CsRbSrSi4 [P21]
functional: hybrid DFT (HSE06)
calculated VBM–CBM gap: 1.91 eV

Al4O5 [P21/c], no spin
functional: DFT (r2SCAN)
calculated VBM–CBM gap: 0.00 eV